* BaVSn2F8 (P-1): vdW-DF2 maximum atom-resolved spin moment 2.675 Bohr magnetons
* CaPt2Ga2 (I4/mmm), (100) face, 8.2 Å film: HSEsol calculated electronic band gap 0.00 eV
* ScHfRuCo (P4mm), (110) face, 6.7 Å film: r²SCAN (remark: doubtful) workfunction 4.36 eV
* InGa4P5 (R3m), (11-20) surface, 3.9 Å film: r²SCAN E_vac − E_CBM 3.67 eV
* CoGaGe (P4/nmm): GGA-PBEsol unit cell dimension a 3.920 angstrom, cell length c 5.454 angstrom
* VRu2Zn (Fm-3m), (110) face, 4.2 Å film: r²SCAN workfunction 4.77 eV
* Cd3Zn3S2Se4 (Pm): r2SCAN+rVV10 calculated widest gap in the density of states around EF 1.223 eV, calculated E_gap (HOMO-LUMO) 1.223 eV
* ScZr2Bi (Cmcm): SG4 DOS near EF (about ±0.2 eV) 0.956 states/eV per atom
* Si2CSn (P2/m): r²SCAN average distance between C and its 4 nearest neighbours 2.000 angstrom
* FeNi5B4 (C2/m): MACE-MPA-0 (machine-learned potential) compression modulus 239 GPa
* SnSe (tin monoselenide) (I4/mmm): r²SCAN DOS near EF (about ±0.2 eV) 0.024 states/eV per atom
* Ga3BP4 (P-4m2), substitutional cadmium impurity at the gallium site (CdGa) (site 2 of 2), 1 in 12: HSE (remark: doubtful) M_tot per cell 1 Bohr magnetons
* Fe8Sn (I4/mmm), (001) face, 7.1 Å film: HISS calculated electronic band gap 0.00 eV
* NiNbGe2 (P4/nmm): HSE DOS near EF (about ±0.4 eV) 0.268 states/eV per atom, spin polarisation near the Fermi level -26.30 %, maximum atom-resolved spin moment 0.589 Bohr magnetons
* In4AlP2As3 (Cm), neutral aluminum on the phosphorus site (AlP) (next to 1 Al and 3 In), 30-atom cell, from the pure elements: PET-OMat-S+D3(BJ) (machine-learned potential) formation energy E_f 2.91 eV
* NbIr8 (I4/mmm): MACE-MPA-0 (machine-learned potential) (remark: without LO-TO splitting) highest phonon wavenumber at q = 0 (without LO–TO splitting) 193 cm⁻¹